DFT results

Calculations on CoIn3Cu2 (P4mm) (at 1.5 GPa) with PET-OMat-S (machine-learned potential) yield an average volume per atom of 17.8 A^3/atom.
With DFT-LDA, we obtain for Janus SnSSe (P3m1) a formation energy of -0.49 eV per atom.
Calculations on Ba3CaCl8 (Pm-3m) with GGA-PBE yield an elastic stiffness constant C$_{44}$ of 5.64 GPa, a polycrystalline Poisson's ratio ν (Hill average) of 0.361, a polycrystalline longitudinal elastic wave velocity v$_l$ of 3.690 km/s, a transverse acoustic velocity v$_T$ in polycrystalline form of 1.723 km/s and a Debye temperature from elastic wave velocities of 183.1 K.
With GGA-PBE, we obtain for Sc4Ga3AlN8 (P-4) a calculated minimum direct band gap of 2.671 eV.
With PBE+D3(BJ), we obtain for 3R-MoS$_2$ (R3m) (+1.5% biaxial strain in the (0001) plane) a strain energy per atom of 6.297 meV per atom and a mean in-plane normal stress in the tension-positive convention of 4.039 GPa.
With r2SCAN meta-GGA, we obtain for SrAs$_2$V$_2$O$_8$ (R$\bar{3}$) a magnetic moment of 0.00 μB per atom.
Calculations on TiNbN$_2$ (P$\bar{6}$m2) (+3% uniaxial strain along [0001], other dimensions held) with r2SCAN meta-GGA yield a near-Fermi-level density of states (DOS, window half-width ≈ 0.2 eV) of 0.442 states/eV per atom and a mean carrier speed at the Fermi energy of 3.568 10⁵ m/s.
Calculations on anatase (TiO$_2$) (-1% biaxial strain in the (001) plane) with PBEsol+D3(BJ) yield a strain energy per atom of 2.057 meV per atom and a mean in-plane normal stress in the tension-positive convention of -2.904 GPa.